Computed values

Calculations on Hdmap adsorbed on Ni(111) (Hdmap: 1-dimethylamino-2-propanol) with detailed balance with unit sticking on optB88-vdW//rev-vdW-DF2 (remark: the same calculation in rev-vdW-DF2 missed its lab check on binding energies) yield a base-10 logarithm of the desorption rate constant in s⁻¹ at 200 °C of 5.1, a base-10 logarithm of the desorption rate constant in s⁻¹ at 300 °C of 7.3 and a base-10 logarithm of the desorption rate constant in s⁻¹ at 400 °C of 8.8.
Calculations on Mo(PhEt)2 adsorbed on Mo(321) (PhEt: ethylbenzene) with detailed balance with unit sticking on RPBE//rev-vdW-DF2 (remark: the same calculation in rev-vdW-DF2 missed its lab check on binding energies) yield a base-10 logarithm of the desorption rate constant in s⁻¹ at 200 °C of -13.7, a base-10 logarithm of the desorption rate constant in s⁻¹ at 300 °C of -8.2 and a base-10 logarithm of the desorption rate constant in s⁻¹ at 400 °C of -4.4.
Calculations on CH3CH2CH3 adsorbed on the Al/Ni termination of NiAl(110) with detailed balance with unit sticking on optB88-vdW//rev-vdW-DF2 (remark: the same calculation in rev-vdW-DF2 missed its lab check on binding energies) yield a base-10 logarithm of the desorption rate constant in s⁻¹ at 200 °C of 11.6, a base-10 logarithm of the desorption rate constant in s⁻¹ at 300 °C of 12.1 and a base-10 logarithm of the desorption rate constant in s⁻¹ at 400 °C of 12.4.
Calculations on O2 adsorbate on Si-terminated RhSi(011) with the MnP structure (lattice axes b < a < c) with detailed balance with unit sticking on optB88-vdW//rev-vdW-DF2 (remark: the same calculation in rev-vdW-DF2 missed its lab check on binding energies) yield a base-10 logarithm of the desorption rate constant in s⁻¹ at 200 °C of -8.6, a base-10 logarithm of the desorption rate constant in s⁻¹ at 300 °C of -4.3 and a base-10 logarithm of the desorption rate constant in s⁻¹ at 400 °C of -1.3.